First-principles data

We ran r2SCAN meta-GGA on tetragonal Ir₄Ba₁₁O₂₄ (I4₁/a) and found that its average volume per atom is 16.1 A^3/atom.